Relaxed structures from a DFT study of In on Si's site near the interface of pseudomorphic Si0.75Ge0.25 on Si(001)

They can include metastable forms and reference structures, such as a clean host or a free molecule. Learned potentials proposed many of the starting structures, and made any amorphous part.

A periodic cell (Ge30InSi209, charge -1), relaxed in HSE06:
240
Lattice="12.174 0 0 0 12.174 0 0 0 32.9198" pbc="T T T"
Si 7.914 0.599 0.681
Si 11.564 1.856 0.687
Si 3.037 3.032 0.706
Si 6.678 4.288 0.684
Ge 10.343 5.475 0.708
Si 1.83 6.684 0.704
Si 5.468 7.927 0.701
Ge 9.12 9.135 0.709
Ge 0.63 10.308 0.685
Si 4.27 11.565 0.708
Si 6.105 6.11 2.049
Ge 0.013 0.027 2.081
Si 3.662 1.215 2.072
Ge 7.31 2.444 2.077
Si 10.971 3.635 2.099
Si 2.407 4.85 2.055
Si 9.75 7.308 2.114
Si 1.232 8.478 2.103
Si 4.854 9.739 2.08
Si 8.469 10.98 2.081
Ge 4.249 5.497 3.435
Si 7.909 6.712 3.43
Si 1.868 0.609 3.458
Si 5.469 1.797 3.456
Si 9.165 3.033 3.467
Si 0.605 4.276 3.454
Si 11.581 7.89 3.467
Si 3.04 9.136 3.461
Si 6.665 10.356 3.451
Ge 10.305 11.569 3.49
Si 6.088 0.004 4.832
Ge 8.532 4.88 4.848
Si 3.609 7.32 4.838
Si 7.287 8.52 4.777
Si 10.972 9.704 4.816
Si 2.468 10.975 4.817
Si 9.722 1.25 4.883
Ge 1.216 2.433 4.86
Ge 4.87 3.626 4.875
Si 0.006 6.077 4.85
Si 7.888 0.652 6.208
Si 10.385 5.465 6.243
Si 1.822 6.681 6.222
Ge 5.478 7.886 6.202
Ge 9.127 9.085 6.186
Ge 0.618 10.359 6.209
Si 4.261 11.618 6.194
Si 11.54 1.821 6.257
Si 3.031 3.049 6.284
Si 6.709 4.254 6.262
Si 12.169 0.016 7.626
Si 3.658 1.223 7.617
Si 7.304 2.44 7.617
Si 10.971 3.646 7.62
Si 2.429 4.877 7.621
Si 6.079 6.053 7.623
Si 9.708 7.252 7.598
Si 1.209 8.497 7.58
Ge 4.879 9.79 7.598
Ge 8.546 10.991 7.595
Si 1.826 0.611 8.967
Si 5.475 1.861 8.982
Si 9.144 3.023 8.973
Si 0.613 4.265 8.995
Si 4.261 5.444 8.986
Si 7.904 6.65 8.969
Ge 11.534 7.924 8.979
Ge 3.007 9.135 9.006
Si 6.72 10.378 8.979
Si 10.377 11.576 9.021
Si 1.244 2.425 10.328
Si 8.505 4.828 10.323
Ge 7.325 8.533 10.346
Ge 6.113 0.031 10.379
Si 9.729 1.212 10.365
Si 4.863 3.649 10.385
Si 0.006 6.091 10.355
Ge 3.666 7.261 10.419
Si 10.957 9.765 10.41
Si 2.379 10.986 10.374
Ge 11.586 1.799 11.744
Si 3.014 3.035 11.725
Si 6.719 4.254 11.719
Ge 10.318 5.509 11.731
Si 7.948 0.631 11.792
Si 1.776 6.674 11.761
Si 5.535 7.886 11.768
Si 9.143 9.161 11.777
Si 0.613 10.341 11.773
Ge 4.22 11.577 11.775
Si 7.292 2.451 13.129
Si 2.324 4.823 13.051
Si 6.221 6.093 13.066
Si 9.735 7.35 13.148
Si 1.268 8.528 13.127
Si 3.6 1.25 13.152
Ge 10.911 3.648 13.186
Ge 4.888 9.7 13.19
Si 8.532 10.969 13.155
Si 0.008 12.136 13.164
Si 1.813 0.604 14.524
Ge 5.473 1.787 14.548
Si 9.055 3.06 14.542
Si 0.605 4.259 14.502
In 4.258 5.481 14.526
Si 7.95 6.7 14.512
Ge 11.585 7.962 14.511
Si 10.353 11.556 14.521
Si 3.019 9.149 14.578
Si 6.746 10.33 14.558
Ge 9.714 1.219 15.916
Ge 1.23 2.448 15.921
Si 8.503 4.882 15.913
Ge 0.029 6.081 15.93
Si 7.315 8.496 15.906
Si 10.947 9.775 15.93
Si 2.42 10.982 15.902
Si 6.094 12.113 15.926
Si 4.91 3.566 16.021
Si 3.619 7.416 16.008
Si 7.878 0.588 17.314
Si 11.559 1.835 17.316
Si 3.079 3.022 17.34
Si 6.716 4.244 17.317
Si 10.326 5.465 17.289
Si 1.845 6.733 17.346
Si 5.484 7.949 17.302
Si 9.126 9.125 17.279
Si 0.606 10.365 17.284
Si 4.251 11.553 17.283
Si 6.083 6.093 18.641
Si 9.736 7.302 18.647
Si 12.171 0.002 18.662
Si 3.647 1.19 18.678
Si 7.325 2.431 18.679
Si 10.95 3.657 18.666
Si 2.449 4.873 18.662
Si 1.193 8.543 18.677
Si 4.881 9.754 18.672
Si 8.515 10.943 18.66
Si 1.822 0.593 20.033
Si 5.481 1.825 20.02
Si 9.142 3.032 20.039
Si 0.614 4.266 20.012
Si 4.269 5.483 20.02
Si 7.906 6.7 20.007
Si 11.547 7.922 20.026
Si 3.042 9.136 20.017
Si 6.695 10.361 20.036
Si 10.344 11.56 20.016
Si 6.094 0.011 21.392
Si 9.749 1.208 21.39
Si 1.218 2.436 21.374
Si 4.872 3.654 21.376
Si 8.52 4.873 21.372
Si 12.173 6.09 21.373
Si 3.65 7.308 21.375
Si 7.3 8.521 21.378
Si 10.943 9.741 21.387
Si 2.432 10.948 21.392
Si 7.919 0.612 22.749
Si 11.573 1.823 22.742
Si 3.043 3.046 22.732
Si 6.697 4.262 22.736
Si 10.347 5.479 22.732
Si 1.824 6.697 22.734
Si 5.475 7.914 22.736
Si 9.12 9.132 22.745
Si 0.602 10.341 22.744
Si 4.262 11.568 22.74
Si 3.651 1.221 24.095
Si 7.308 2.44 24.1
Si 10.956 3.653 24.094
Si 2.433 4.871 24.092
Si 6.085 6.088 24.094
Si 9.738 7.303 24.096
Si 1.213 8.518 24.1
Si 4.87 9.741 24.096
Si 8.518 10.958 24.106
Si 0.003 12.172 24.102
Si 1.828 0.611 25.457
Si 5.478 1.827 25.452
Si 9.132 3.045 25.457
Si 0.608 4.263 25.453
Si 4.259 5.478 25.451
Si 7.913 6.694 25.453
Si 11.562 7.911 25.458
Si 3.042 9.132 25.452
Si 6.692 10.348 25.459
Si 10.348 11.567 25.459
Si 6.082 0.001 26.814
Si 9.739 1.219 26.818
Si 1.216 2.439 26.814
Si 4.868 3.652 26.81
Si 8.519 4.868 26.815
Si 12.171 6.086 26.816
Si 3.651 7.305 26.808
Si 7.306 8.52 26.812
Si 10.957 9.739 26.816
Si 2.436 10.959 26.812
Si 7.908 0.609 28.172
Si 11.567 1.831 28.175
Si 3.045 3.046 28.171
Si 6.691 4.258 28.172
Si 10.344 5.474 28.173
Si 1.827 6.699 28.169
Si 5.478 7.909 28.165
Si 9.13 9.132 28.173
Si 0.611 10.35 28.17
Si 4.258 11.567 28.175
Si 0.005 0.002 29.528
Si 3.651 1.222 29.533
Si 7.297 2.432 29.533
Si 10.955 3.654 29.54
Si 2.437 4.874 29.527
Si 6.078 6.084 29.527
Si 9.733 7.301 29.527
Si 1.222 8.525 29.528
Si 4.873 9.735 29.522
Si 8.52 10.96 29.532
Si 1.827 0.611 30.892
Si 5.473 1.827 30.9
Si 9.123 3.039 30.89
Si 0.616 4.266 30.889
Si 4.255 5.48 30.896
Si 7.901 6.696 30.881
Si 11.564 7.909 30.875
Si 3.055 9.125 30.886
Si 6.691 10.349 30.886
Si 10.351 11.574 30.883
Si 8.493 4.866 32.233
Si 0.02 6.099 32.241
Si 7.273 8.515 32.238
Si 10.953 9.736 32.216
Si 2.474 10.961 32.235
Si 9.742 1.219 32.256
Si 1.22 2.439 32.251
Si 4.855 3.654 32.26
Si 3.65 7.305 32.263
Si 6.086 12.17 32.254

A periodic cell (Ge30InSi209, net moment 1 μB), relaxed in HSE06:
240
Lattice="12.174 0 0 0 12.174 0 0 0 32.9198" pbc="T T T"
Si 7.915 0.6 0.679
Si 11.564 1.856 0.684
Si 3.038 3.032 0.704
Si 6.679 4.289 0.682
Ge 10.344 5.476 0.706
Si 1.831 6.684 0.702
Si 5.469 7.927 0.7
Ge 9.121 9.135 0.707
Ge 0.631 10.308 0.683
Si 4.27 11.566 0.706
Si 6.106 6.111 2.046
Ge 0.014 0.027 2.077
Si 3.663 1.216 2.069
Ge 7.311 2.445 2.074
Si 10.972 3.635 2.096
Si 2.407 4.851 2.053
Si 9.751 7.31 2.112
Si 1.232 8.479 2.1
Si 4.854 9.74 2.077
Si 8.47 10.98 2.078
Ge 4.25 5.498 3.43
Si 7.91 6.713 3.427
Si 6.666 10.356 3.447
Si 1.87 0.61 3.453
Si 5.471 1.798 3.452
Si 9.167 3.033 3.464
Si 0.605 4.276 3.45
Si 11.581 7.892 3.464
Si 3.04 9.136 3.457
Ge 10.306 11.57 3.485
Si 6.09 0.005 4.827
Ge 8.534 4.88 4.842
Si 0.006 6.079 4.845
Si 3.609 7.321 4.832
Si 7.288 8.521 4.773
Si 10.972 9.708 4.812
Si 2.469 10.976 4.811
Si 9.725 1.25 4.879
Ge 1.218 2.433 4.854
Ge 4.872 3.627 4.869
Si 7.892 0.651 6.204
Si 10.386 5.465 6.238
Si 1.821 6.682 6.215
Ge 5.478 7.887 6.195
Ge 9.126 9.087 6.181
Ge 0.619 10.364 6.204
Si 4.262 11.619 6.187
Si 11.545 1.82 6.251
Si 3.034 3.049 6.277
Si 6.712 4.254 6.255
Si 12.172 0.021 7.626
Si 3.66 1.224 7.609
Si 7.309 2.441 7.609
Si 10.974 3.645 7.612
Si 2.43 4.878 7.611
Si 6.081 6.054 7.614
Si 9.709 7.253 7.59
Si 1.207 8.5 7.569
Ge 4.88 9.792 7.588
Ge 8.547 10.991 7.592
Si 1.834 0.614 8.965
Si 5.482 1.855 8.97
Si 9.152 3.02 8.966
Si 0.618 4.266 8.989
Si 4.263 5.445 8.976
Si 7.904 6.651 8.963
Ge 11.532 7.93 8.971
Ge 3.003 9.145 8.991
Si 6.716 10.378 8.974
Si 10.379 11.578 9.017
Si 1.251 2.433 10.326
Si 8.515 4.827 10.309
Si 0 6.093 10.339
Ge 7.322 8.53 10.34
Ge 6.118 0.032 10.376
Si 9.735 1.214 10.362
Si 4.872 3.647 10.365
Ge 3.66 7.269 10.395
Si 10.952 9.765 10.406
Si 2.378 10.988 10.371
Ge 11.599 1.799 11.744
Si 3.041 3.032 11.725
Si 6.731 4.237 11.705
Ge 10.321 5.511 11.73
Si 1.77 6.696 11.747
Si 7.957 0.629 11.789
Si 5.515 7.893 11.761
Si 9.133 9.162 11.775
Si 0.606 10.345 11.767
Ge 4.221 11.577 11.77
Si 2.319 4.838 13.01
Si 6.215 6.081 13.024
Si 7.317 2.45 13.128
Si 9.707 7.343 13.141
Si 1.245 8.533 13.126
Si 3.613 1.248 13.156
Ge 10.942 3.658 13.177
Ge 4.878 9.702 13.193
Si 8.53 10.968 13.157
Si 0.011 12.137 13.167
Si 1.82 0.603 14.524
Ge 5.492 1.785 14.548
Si 9.082 3.065 14.549
Si 0.642 4.272 14.53
Si 7.918 6.689 14.528
Ge 11.561 7.959 14.515
Si 10.353 11.555 14.521
In 4.266 5.483 14.556
Si 3.001 9.152 14.575
Si 6.74 10.331 14.557
Ge 9.721 1.217 15.921
Ge 1.242 2.442 15.93
Si 8.503 4.876 15.919
Ge 0.02 6.09 15.939
Si 7.301 8.497 15.909
Si 10.937 9.776 15.934
Si 2.415 10.983 15.909
Si 6.098 12.112 15.934
Si 4.924 3.558 16.027
Si 3.589 7.422 16.013
Si 7.882 0.587 17.319
Si 11.563 1.835 17.322
Si 6.724 4.238 17.335
Si 10.322 5.465 17.301
Si 5.475 7.939 17.305
Si 9.118 9.122 17.284
Si 0.6 10.364 17.288
Si 4.25 11.552 17.286
Si 3.084 3.023 17.351
Si 1.832 6.736 17.368
Si 6.079 6.09 18.648
Si 12.171 0.002 18.667
Si 3.652 1.189 18.686
Si 7.329 2.423 18.69
Si 10.951 3.656 18.672
Si 2.448 4.872 18.672
Si 9.73 7.304 18.654
Si 1.184 8.55 18.691
Si 4.872 9.75 18.675
Si 8.512 10.94 18.665
Si 1.822 0.593 20.037
Si 5.483 1.821 20.03
Si 9.144 3.03 20.047
Si 0.612 4.265 20.021
Si 4.268 5.481 20.03
Si 7.904 6.698 20.015
Si 11.541 7.921 20.036
Si 3.038 9.136 20.026
Si 6.691 10.356 20.037
Si 10.342 11.559 20.02
Si 6.093 0.006 21.397
Si 9.749 1.206 21.396
Si 1.218 2.434 21.38
Si 4.872 3.651 21.384
Si 8.518 4.871 21.378
Si 12.17 6.09 21.38
Si 3.647 7.307 21.382
Si 7.296 8.52 21.383
Si 10.939 9.741 21.395
Si 2.43 10.949 21.398
Si 11.573 1.821 22.747
Si 3.043 3.045 22.738
Si 6.697 4.261 22.742
Si 10.345 5.478 22.738
Si 1.822 6.696 22.74
Si 5.473 7.913 22.742
Si 9.117 9.132 22.75
Si 0.601 10.341 22.748
Si 4.261 11.567 22.746
Si 7.918 0.609 22.752
Si 3.651 1.22 24.1
Si 7.307 2.437 24.102
Si 10.955 3.651 24.097
Si 2.432 4.87 24.096
Si 6.084 6.087 24.098
Si 9.736 7.302 24.099
Si 1.212 8.518 24.104
Si 4.868 9.739 24.101
Si 8.517 10.957 24.11
Si 0.002 12.171 24.106
Si 1.827 0.61 25.46
Si 5.478 1.827 25.456
Si 9.131 3.043 25.459
Si 0.607 4.262 25.456
Si 4.258 5.477 25.454
Si 7.912 6.693 25.457
Si 11.561 7.91 25.46
Si 3.041 9.131 25.456
Si 6.691 10.347 25.463
Si 10.348 11.566 25.463
Si 6.082 0.001 26.817
Si 9.738 1.219 26.82
Si 1.216 2.438 26.816
Si 4.868 3.652 26.812
Si 8.518 4.867 26.817
Si 12.171 6.085 26.818
Si 3.65 7.304 26.81
Si 7.305 8.519 26.815
Si 10.956 9.739 26.818
Si 2.436 10.958 26.815
Si 7.908 0.608 28.173
Si 11.566 1.83 28.177
Si 3.044 3.046 28.172
Si 6.691 4.257 28.173
Si 10.344 5.474 28.174
Si 1.826 6.698 28.17
Si 5.478 7.909 28.166
Si 9.13 9.132 28.175
Si 0.611 10.349 28.172
Si 4.258 11.567 28.176
Si 0.005 0.002 29.529
Si 3.651 1.222 29.534
Si 7.297 2.432 29.534
Si 10.955 3.653 29.54
Si 2.436 4.874 29.528
Si 6.078 6.083 29.528
Si 9.733 7.301 29.527
Si 1.222 8.525 29.529
Si 4.873 9.734 29.522
Si 8.52 10.959 29.532
Si 1.827 0.611 30.892
Si 5.473 1.827 30.9
Si 9.123 3.039 30.89
Si 0.616 4.266 30.889
Si 4.255 5.48 30.896
Si 7.901 6.696 30.881
Si 11.564 7.908 30.874
Si 3.055 9.125 30.886
Si 6.691 10.349 30.885
Si 10.351 11.574 30.883
Si 1.22 2.439 32.25
Si 8.493 4.867 32.233
Si 0.02 6.099 32.24
Si 7.274 8.515 32.237
Si 10.953 9.736 32.214
Si 2.475 10.961 32.233
Si 9.742 1.219 32.254
Si 4.856 3.655 32.259
Si 3.65 7.305 32.262
Si 6.086 12.171 32.252

A periodic cell (Ge60InSi419, charge -1), relaxed in HSE06:
480
Lattice="12.174 12.174 0 -12.174 12.174 0 0 0 32.9198" pbc="T T T"
Si -0.61 1.856 0.689
Ge -1.83 5.476 0.71
Si 1.83 6.684 0.706
Si -6.706 7.927 0.702
Si 5.469 7.926 0.704
Ge -3.054 9.135 0.711
Ge 9.12 9.135 0.711
Ge 0.63 10.307 0.688
Si -7.906 11.566 0.711
Si 4.271 11.564 0.711
Si -4.26 12.774 0.684
Si 7.914 12.773 0.682
Si -0.61 14.029 0.689
Si -9.137 15.205 0.708
Si 3.038 15.205 0.707
Si -5.495 16.462 0.686
Si 6.678 16.462 0.685
Ge -1.831 17.647 0.711
Si 1.83 18.857 0.705
Ge 0.63 22.482 0.687
Si -6.069 6.11 2.05
Ge 0.013 0.026 2.084
Si -1.203 3.635 2.1
Si 2.406 4.85 2.058
Si 6.106 6.11 2.051
Si -2.423 7.31 2.118
Si 1.231 8.478 2.106
Si -7.32 9.739 2.081
Si 4.856 9.739 2.084
Si -3.704 10.98 2.084
Si 8.469 10.98 2.084
Ge 0.013 12.2 2.084
Si -8.514 13.389 2.077
Si 3.662 13.389 2.074
Ge -4.864 14.618 2.08
Ge 7.309 14.618 2.078
Si -1.204 15.806 2.103
Si 2.406 17.023 2.056
Si -2.424 19.482 2.116
Si 1.232 20.652 2.104
Ge 4.248 5.497 3.436
Si -4.265 6.712 3.432
Ge 4.249 17.671 3.436
Si -4.263 18.885 3.434
Si -3.01 3.033 3.469
Si 0.603 4.276 3.458
Si -0.593 7.893 3.475
Si -9.134 9.136 3.463
Si 3.04 9.136 3.464
Si -5.508 10.355 3.454
Si 6.669 10.354 3.458
Ge -1.869 11.569 3.495
Ge 10.304 11.569 3.493
Si -10.309 12.785 3.465
Si 1.868 12.783 3.46
Si -6.705 13.971 3.46
Si 5.469 13.97 3.458
Si -3.009 15.204 3.476
Si 0.604 16.449 3.456
Si -0.592 20.064 3.469
Ge -3.642 4.879 4.849
Si 3.61 7.32 4.839
Si -4.886 8.52 4.779
Si 7.293 8.517 4.786
Si -1.2 9.709 4.826
Si -9.706 10.974 4.821
Si 2.467 10.976 4.819
Si -6.085 12.176 4.835
Si 6.087 12.178 4.836
Si 3.609 19.494 4.839
Si -1.202 21.877 4.818
Ge 1.21 2.435 4.869
Si 0.005 6.077 4.855
Si -2.453 13.419 4.894
Si 9.721 13.425 4.885
Ge 1.215 14.606 4.862
Ge -7.305 15.8 4.877
Ge 4.869 15.799 4.876
Ge -3.641 17.054 4.852
Si 0.006 18.251 4.852
Si -1.792 5.464 6.249
Si 1.822 6.681 6.224
Ge -6.695 7.886 6.203
Ge 5.479 7.884 6.204
Ge -3.049 9.084 6.192
Ge 0.622 10.368 6.222
Si -7.912 11.618 6.198
Si 4.26 11.617 6.198
Si -4.289 12.816 6.221
Si 7.888 12.826 6.212
Si -1.786 17.639 6.249
Si 1.822 18.855 6.223
Ge -3.039 21.253 6.197
Ge 0.617 22.534 6.212
Si -0.643 1.826 6.268
Si 3.03 3.05 6.286
Si -0.632 13.995 6.263
Si 3.031 15.222 6.286
Si -5.466 16.428 6.264
Si 6.708 16.427 6.263
Si -0.007 0.018 7.628
Si -1.218 3.651 7.637
Si 2.428 4.878 7.625
Si -2.467 7.251 7.603
Si 1.208 8.498 7.581
Ge -7.292 9.789 7.6
Ge 4.878 9.788 7.598
Ge -3.634 10.978 7.614
Ge 8.547 10.989 7.596
Si 0.001 12.202 7.645
Si -8.516 13.399 7.618
Si 3.655 13.398 7.621
Si -4.87 14.613 7.619
Si 7.303 14.615 7.621
Si -1.201 15.82 7.625
Si 2.429 17.051 7.622
Si -6.094 18.226 7.626
Si 6.078 18.226 7.623
Si -2.451 19.421 7.616
Si 1.209 20.67 7.582
Si 0.61 4.265 8.998
Si 4.261 5.444 8.991
Si -4.273 6.647 8.973
Ge -0.641 7.924 8.98
Ge 3.006 9.135 9.008
Si -5.463 10.359 9.005
Si 6.72 10.375 8.978
Si -1.797 11.576 9.028
Si 10.376 11.576 9.022
Si -10.349 12.788 8.966
Si 1.834 12.802 8.993
Si -6.698 14.035 8.983
Si 5.475 14.029 8.982
Si -3.029 15.197 8.974
Si 9.125 15.204 8.998
Si 0.617 16.44 9.001
Si 4.261 17.618 8.987
Si -4.267 18.824 8.972
Ge -0.619 20.09 9.004
Ge 3.006 21.318 9.002
Si 1.246 2.427 10.329
Ge 7.323 8.532 10.347
Si -3.666 17.001 10.324
Si -3.692 4.843 10.355
Si 0.003 6.092 10.355
Ge 3.661 7.261 10.422
Ge -4.857 8.503 10.378
Si -1.22 9.762 10.412
Si -9.796 10.99 10.372
Si 2.375 10.983 10.377
Ge -6.056 12.207 10.381
Ge 6.113 12.2 10.378
Si -2.443 13.388 10.366
Si 9.729 13.384 10.369
Si 1.253 14.627 10.36
Si -7.308 15.822 10.388
Si 4.863 15.82 10.381
Si 0.029 18.249 10.387
Ge 3.663 19.44 10.409
Si -1.219 21.94 10.413
Ge -0.585 1.797 11.745
Si 3.017 3.035 11.727
Ge -1.856 5.505 11.735
Ge -0.586 13.972 11.748
Si -5.451 16.43 11.721
Ge -1.856 17.688 11.734
Si 1.771 6.671 11.764
Si -6.672 7.872 11.799
Si 5.532 7.886 11.769
Si -3.034 9.16 11.782
Si 9.139 9.163 11.778
Si 0.608 10.336 11.777
Ge -7.954 11.587 11.77
Ge 4.219 11.568 11.771
Si -4.221 12.809 11.795
Si 7.948 12.8 11.789
Si 3.043 15.23 11.761
Si 6.682 16.428 11.753
Si 1.813 18.848 11.795
Si 0.612 22.52 11.77
Si 2.325 4.822 13.051
Si -2.476 7.335 13.143
Si 1.245 8.518 13.13
Si 3.598 13.413 13.148
Si -4.858 14.634 13.131
Si 7.299 14.62 13.128
Si -5.954 18.269 13.066
Si -2.442 19.528 13.149
Si 1.262 20.707 13.124
Ge -1.26 3.644 13.187
Ge -7.284 9.715 13.186
Ge 4.877 9.696 13.192
Si -3.641 10.971 13.155
Si 8.528 10.97 13.156
Si 0.007 12.134 13.165
Si -8.563 13.427 13.154
Ge -1.222 15.838 13.179
Si 2.447 17.04 13.153
Si 6.096 18.233 13.161
Si 0.012 24.309 13.166
Si 0.612 4.243 14.503
In 4.259 5.482 14.525
Si -4.264 6.689 14.53
Ge -0.618 7.944 14.515
Si -1.821 11.556 14.523
Si 10.353 11.556 14.52
Si -10.345 12.748 14.522
Si 1.811 12.774 14.524
Ge -6.685 13.968 14.547
Ge 5.46 13.998 14.53
Si 9.058 15.232 14.543
Si -3.087 15.25 14.543
Si 0.642 16.447 14.526
Si 4.263 17.651 14.53
Si -4.23 18.889 14.513
Ge -0.592 20.139 14.511
Si 3.003 9.143 14.578
Si -5.426 10.333 14.558
Si 6.73 10.356 14.555
Si 3.033 21.284 14.557
Ge 1.24 2.424 15.919
Si -3.662 4.881 15.914
Ge 0.033 6.068 15.929
Si -4.852 8.503 15.908
Si 7.306 8.517 15.904
Si -1.228 9.771 15.928
Si -9.74 10.943 15.906
Si 2.417 10.979 15.901
Si -6.077 12.117 15.925
Si 6.081 12.149 15.928
Ge -2.46 13.396 15.914
Ge 9.716 13.392 15.916
Ge 1.221 14.613 15.924
Si 4.87 15.855 15.926
Si -3.673 17.066 15.91
Ge 0.016 18.258 15.934
Si 3.66 19.468 15.91
Si -1.229 21.951 15.93
Si 3.617 7.415 16.007
Si -7.262 15.742 16.019
Si -0.611 1.83 17.314
Si -1.841 5.465 17.292
Si 1.845 6.73 17.345
Si -6.688 7.914 17.27
Si 5.481 7.954 17.299
Si -3.042 9.126 17.284
Si 9.123 9.129 17.277
Si 0.605 10.362 17.284
Si -7.92 11.551 17.279
Si 4.248 11.557 17.278
Si -4.296 12.765 17.313
Si 7.877 12.766 17.31
Si -0.622 14.007 17.321
Si -9.092 15.191 17.337
Si 3.075 15.232 17.306
Si -5.457 16.42 17.315
Si 6.696 16.448 17.283
Si -1.857 17.64 17.294
Si 1.865 18.877 17.312
Si 0.608 22.535 17.28
Si -6.088 6.094 18.647
Si 6.084 6.097 18.637
Si -2.434 7.302 18.648
Si -7.308 9.732 18.642
Si 3.662 13.389 18.647
Si 7.297 14.615 18.648
Si -2.44 19.48 18.645
Si 1.221 20.707 18.646
Si 0 -0.001 18.659
Si -1.223 3.654 18.662
Si 2.449 4.869 18.659
Si 1.194 8.541 18.675
Si 4.882 9.758 18.669
Si -3.658 10.944 18.656
Si 8.512 10.946 18.657
Si -0.004 12.175 18.659
Si -8.528 13.361 18.676
Si -4.85 14.607 18.677
Si -1.229 15.831 18.667
Si 2.446 17.046 18.667
Si 0.614 4.265 20.01
Si 4.269 5.483 20.016
Si -4.262 6.7 20.009
Si -0.624 7.922 20.027
Si -9.13 9.133 20.013
Si 3.043 9.139 20.013
Si -5.485 10.342 20.013
Si 6.695 10.361 20.034
Si -1.83 11.56 20.016
Si 10.344 11.56 20.01
Si -10.352 12.766 20.031
Si 1.83 12.786 20.009
Si -6.693 13.996 20.017
Si 5.48 14.003 20.016
Si -3.035 15.205 20.04
Si 9.124 15.214 20.014
Si 0.608 16.44 20.014
Si 4.269 17.657 20.021
Si -4.268 18.874 20.006
Si -0.608 20.087 20.002
Si 1.217 2.435 21.371
Si -3.655 4.871 21.369
Si 0 6.089 21.372
Si 3.651 7.309 21.371
Si -4.874 8.521 21.375
Si 7.301 8.522 21.376
Si -1.23 9.742 21.386
Si -9.742 10.947 21.387
Si 2.437 10.962 21.374
Si -6.085 12.171 21.375
Si 6.094 12.187 21.386
Si -2.427 13.381 21.389
Si 9.737 13.388 21.372
Si 1.218 14.61 21.37
Si -7.302 15.826 21.373
Si 4.872 15.828 21.376
Si -3.656 17.048 21.371
Si -0.001 18.265 21.371
Si 3.65 19.482 21.375
Si -1.22 21.909 21.369
Si -0.61 1.826 22.73
Si 3.043 3.046 22.73
Si -1.827 5.478 22.729
Si 1.826 6.699 22.731
Si -6.698 7.914 22.735
Si 5.475 7.914 22.734
Si -3.053 9.133 22.742
Si 9.129 9.129 22.733
Si 0.608 10.351 22.733
Si -7.912 11.566 22.736
Si 4.262 11.571 22.735
Si -4.261 12.777 22.738
Si 7.918 12.787 22.743
Si -0.601 13.996 22.739
Si 3.043 15.221 22.732
Si -5.478 16.435 22.734
Si 6.698 16.436 22.735
Si -1.828 17.654 22.73
Si 1.824 18.872 22.733
Si 0.603 22.514 22.738
Si -1.219 3.652 24.091
Si 2.433 4.871 24.09
Si -6.088 6.087 24.093
Si 6.085 6.087 24.092
Si -2.436 7.303 24.092
Si 1.216 8.524 24.091
Si -7.305 9.74 24.094
Si 4.87 9.742 24.091
Si -3.656 10.957 24.103
Si 8.523 10.956 24.095
Si 0.003 12.173 24.099
Si 12.172 12.174 24.091
Si -8.523 13.394 24.09
Si 3.651 13.396 24.093
Si -4.869 14.607 24.092
Si 7.308 14.612 24.097
Si -1.218 15.827 24.09
Si 2.432 17.045 24.091
Si -2.435 19.477 24.093
Si 1.213 20.693 24.098
Si 0.608 4.263 25.45
Si 4.259 5.478 25.45
Si 3.043 9.134 25.449
Si -10.35 12.785 25.449
Si -6.697 14 25.45
Si 4.259 17.652 25.45
Si -3.042 3.045 25.456
Si -4.261 6.694 25.453
Si -0.61 7.914 25.451
Si -9.132 9.133 25.451
Si -5.483 10.347 25.458
Si 6.695 10.347 25.452
Si -1.826 11.566 25.457
Si 10.348 11.566 25.455
Si 1.828 12.786 25.456
Si 5.478 14.001 25.451
Si -3.043 15.215 25.451
Si 0.607 16.437 25.452
Si -4.261 18.867 25.451
Si -0.612 20.085 25.456
Si 1.216 2.438 26.81
Si -3.655 4.868 26.814
Si -0.002 6.088 26.811
Si 3.651 7.306 26.805
Si -4.868 8.52 26.812
Si 7.306 8.52 26.809
Si -1.217 9.739 26.813
Si -9.74 10.96 26.809
Si 2.437 10.959 26.811
Si -6.092 12.175 26.812
Si 6.085 12.174 26.81
Si -2.435 13.393 26.816
Si 9.739 13.393 26.816
Si 1.217 14.612 26.813
Si -7.306 15.826 26.808
Si 4.869 15.826 26.809
Si -3.655 17.04 26.811
Si -0.003 18.26 26.815
Si 3.65 19.479 26.807
Si -1.217 21.914 26.813
Si -0.607 1.83 28.173
Si 3.044 3.046 28.169
Si -1.829 5.476 28.171
Si 1.827 6.699 28.167
Si -6.696 7.909 28.165
Si 5.478 7.91 28.163
Si -3.044 9.132 28.172
Si 9.13 9.132 28.171
Si 0.611 10.35 28.169
Si -7.917 11.568 28.173
Si 4.26 11.567 28.173
Si -4.266 12.783 28.17
Si 7.909 12.783 28.17
Si -0.608 14.004 28.175
Si 3.045 15.22 28.17
Si -5.483 16.431 28.17
Si 6.692 16.432 28.172
Si -1.831 17.647 28.171
Si 1.827 18.872 28.169
Si 0.611 22.524 28.169
Si -1.218 3.654 29.538
Si 2.436 4.874 29.526
Si 6.078 6.083 29.526
Si -2.44 7.301 29.526
Si 1.222 8.525 29.528
Si -7.302 9.735 29.521
Si 4.873 9.734 29.521
Si -3.654 10.96 29.532
Si 8.52 10.959 29.531
Si -12.169 12.176 29.527
Si 0.005 12.176 29.528
Si -8.523 13.396 29.533
Si 3.652 13.395 29.532
Si -4.877 14.605 29.532
Si 7.298 14.605 29.533
Si -1.219 15.827 29.539
Si 2.436 17.048 29.527
Si 6.078 18.257 29.527
Si -2.441 19.474 29.525
Si 1.221 20.699 29.528
Si 0.616 4.266 30.89
Si 4.255 5.48 30.897
Si -4.272 6.696 30.881
Si -0.61 7.909 30.875
Si -9.12 9.126 30.887
Si 3.055 9.125 30.887
Si -5.484 10.35 30.886
Si 6.691 10.349 30.886
Si -1.823 11.574 30.884
Si 10.351 11.574 30.883
Si -10.347 12.785 30.892
Si 1.828 12.784 30.892
Si -6.701 14.001 30.901
Si 5.473 14.001 30.9
Si -3.051 15.212 30.891
Si 9.124 15.213 30.891
Si 0.616 16.439 30.89
Si 4.255 17.654 30.897
Si -4.273 18.87 30.881
Si -0.611 20.082 30.875
Si -3.68 4.867 32.234
Si 0.02 6.099 32.242
Si -4.901 8.515 32.239
Si 7.273 8.514 32.239
Si -1.221 9.735 32.217
Si -9.7 10.961 32.236
Si 2.475 10.96 32.237
Si -3.681 17.039 32.234
Si 0.019 18.272 32.242
Si -1.221 21.909 32.216
Si 1.22 2.438 32.252
Si 3.649 7.304 32.264
Si -6.089 12.171 32.256
Si 6.086 12.17 32.254
Si -2.432 13.392 32.257
Si 9.743 13.392 32.256
Si 1.22 14.612 32.251
Si -7.319 15.828 32.262
Si 4.855 15.828 32.26
Si 3.649 19.478 32.263
